DFT results

Au1 Ga1, (10-10) thin film, ≈10 Å thick, Ga → Si substitution at the outermost Ga sites by LDA (remark: doubtful) => density of states within about 0.2 eV of the Fermi level 0.345 states/eV per atom